DFT results

Zr2LaBaAsO5 (P4/nmm, tetragonal) by r²SCAN => magnetic moment 0.00 μ_B/atom
SiPCl (P6_3, hexagonal) by r²SCAN => magnetic moment 0.00 μ_B/atom
La8Ga15SbO36 (Cm) by HSE => magnetic moment 0.00 μ_B/atom
Rb2Zn13Se14 (P-4m2) by r2SCAN+rVV10 => magnetic moment 0.00 μ_B/atom